Crystal & Theory & Remark & Result \\
\hline
amorphous TiZrCu alloy (atomic ratio Ti:Zr:Cu = 70:22:8) & r²SCAN & a learned potential made the glass & harmonic phonon specific heat at 500 K 0.416 J g⁻¹ K⁻¹; harmonic phonon specific heat at 600 K 0.419 J g⁻¹ K⁻¹ \\
amorphous Si79K21 oxide & r2SCAN+rVV10 & a learned potential made the glass & harmonic phonon specific heat at 500 K 0.935 J g⁻¹ K⁻¹; harmonic phonon specific heat at 600 K 0.992 J g⁻¹ K⁻¹ \\
amorphous Co65B25Si10 & r²SCAN & a learned potential made the glass & harmonic phonon specific heat at 100 K 0.219 J g⁻¹ K⁻¹; harmonic phonon specific heat at 150 K 0.326 J g⁻¹ K⁻¹; harmonic phonon specific heat at 200 K 0.396 J g⁻¹ K⁻¹; harmonic phonon specific heat at 250 K 0.441 J g⁻¹ K⁻¹; harmonic phonon specific heat at 300 K 0.472 J g⁻¹ K⁻¹; harmonic phonon specific heat at 400 K 0.509 J g⁻¹ K⁻¹ \\
a-Al–Hf–Ti–O (20.6 at.% Al, 14.3 at.% Hf, 1.8 at.% Ti and 63.2 at.% O) & r2SCAN+rVV10 & a learned potential made the glass & harmonic phonon specific heat at 500 K 0.509 J g⁻¹ K⁻¹; harmonic phonon specific heat at 600 K 0.532 J g⁻¹ K⁻¹ \\
a-C:H (65 at.% C and 35 at.% H, 1.858 g/cm3) & r2SCAN+rVV10 & a learned potential made the glass & harmonic phonon specific heat at 500 K 1.60 J g⁻¹ K⁻¹; harmonic phonon specific heat at 600 K 1.83 J g⁻¹ K⁻¹ \\
amorphous In40Ga33Zn27 oxide & r2SCAN+rVV10 & a learned potential made the glass & harmonic phonon specific heat at 500 K 0.491 J g⁻¹ K⁻¹; harmonic phonon specific heat at 600 K 0.506 J g⁻¹ K⁻¹ \\
amorphous Sb27Ge22Sn15Te36 & r2SCAN+rVV10 & a learned potential made the glass & harmonic phonon specific heat at 500 K 0.219 J g⁻¹ K⁻¹; harmonic phonon specific heat at 600 K 0.220 J g⁻¹ K⁻¹ \\
a-FeBP (atomic ratio Fe:B:P = 56:20:24) & r²SCAN & a learned potential made the glass & harmonic phonon specific heat at 500 K 0.567 J g⁻¹ K⁻¹; harmonic phonon specific heat at 600 K 0.579 J g⁻¹ K⁻¹ \\
a-Si–Al–O–N (34.8 at.% Si, 2.6 at.% Al, 40.7 at.% O and 21.9 at.% N) & r2SCAN+rVV10 & a learned potential made the glass & harmonic phonon specific heat at 500 K 0.968 J g⁻¹ K⁻¹; harmonic phonon specific heat at 600 K 1.04 J g⁻¹ K⁻¹ \\
amorphous Al36Na31Si17Zr16 oxide & r2SCAN+rVV10 & a learned potential made the glass & harmonic phonon specific heat at 500 K 0.867 J g⁻¹ K⁻¹; harmonic phonon specific heat at 600 K 0.905 J g⁻¹ K⁻¹ \\
a-Al–Si–Hf–O–N (36.1 at.% Al, 5.3 at.% Si, 2.6 at.% Hf, 28 at.% O and 28 at.% N) & r2SCAN+rVV10 & a learned potential made the glass & harmonic phonon specific heat at 100 K 0.178 J g⁻¹ K⁻¹; harmonic phonon specific heat at 150 K 0.320 J g⁻¹ K⁻¹; harmonic phonon specific heat at 200 K 0.450 J g⁻¹ K⁻¹; harmonic phonon specific heat at 250 K 0.559 J g⁻¹ K⁻¹; harmonic phonon specific heat at 300 K 0.646 J g⁻¹ K⁻¹; harmonic phonon specific heat at 400 K 0.768 J g⁻¹ K⁻¹ \\
a-Al–Si–Hf–La–O (18.6 at.% Al, 7.4 at.% Si, 6.7 at.% Hf, 4.5 at.% La and 62.8 at.% O) & r2SCAN+rVV10 & a learned potential made the glass & harmonic phonon specific heat at 500 K 0.595 J g⁻¹ K⁻¹; harmonic phonon specific heat at 600 K 0.624 J g⁻¹ K⁻¹ \\
a-Si–Li–O (27.7 at.% Si, 11.3 at.% Li and 61 at.% O) & r2SCAN+rVV10 & a learned potential made the glass & harmonic phonon specific heat at 100 K 0.294 J g⁻¹ K⁻¹; harmonic phonon specific heat at 150 K 0.471 J g⁻¹ K⁻¹; harmonic phonon specific heat at 200 K 0.619 J g⁻¹ K⁻¹; harmonic phonon specific heat at 250 K 0.740 J g⁻¹ K⁻¹; harmonic phonon specific heat at 300 K 0.840 J g⁻¹ K⁻¹; harmonic phonon specific heat at 400 K 0.989 J g⁻¹ K⁻¹ \\
amorphous Ge17Se48Te35 & r2SCAN+rVV10 & a learned potential made the glass & harmonic phonon specific heat at 100 K 0.195 J g⁻¹ K⁻¹; harmonic phonon specific heat at 150 K 0.225 J g⁻¹ K⁻¹; harmonic phonon specific heat at 200 K 0.240 J g⁻¹ K⁻¹; harmonic phonon specific heat at 250 K 0.247 J g⁻¹ K⁻¹; harmonic phonon specific heat at 300 K 0.252 J g⁻¹ K⁻¹; harmonic phonon specific heat at 400 K 0.256 J g⁻¹ K⁻¹ \\
a-Al–La–O (21.2 at.% Al, 18.8 at.% La and 60 at.% O) & r2SCAN+rVV10 & a learned potential made the glass & harmonic phonon specific heat at 500 K 0.529 J g⁻¹ K⁻¹; harmonic phonon specific heat at 600 K 0.549 J g⁻¹ K⁻¹ \\
amorphous FeAlB alloy (atomic ratio Fe:Al:B = 72:5:23) & r²SCAN & a learned potential made the glass & harmonic phonon specific heat at 500 K 0.530 J g⁻¹ K⁻¹; harmonic phonon specific heat at 600 K 0.540 J g⁻¹ K⁻¹ \\